Computed values

crystal  case  theory  remark  electron-impact total ionization cross section (TICS) at 20 eV [Å²]  electron-impact total ionization cross section (TICS) at 30 eV [Å²]
gaseous MnO3  name: manganese trioxide  binary-encounter-Bethe (BEB) theory on Hartree-Fock orbitals with an ωB97M-V threshold  not checked against measurements; its ionization threshold is unsure  1.10  3.04